First-principles data

Within DFT (LDA), hcp Cu (10-11) (7.9 Å film) (remark: doubtful: it includes the strain energy of another functional's geometry) is found to have a surface energy per unit area of 1.9 J/m². When Cu (Fm-3m) is measured, the mean surface energy is 1.67 J/m².